## ordered Sr<sub>0.2</sub>Ca<sub>0.8</sub>O in C2/m
DFT (LDA) results
remark: doubtful
electron effective mass: 0.53 electron masses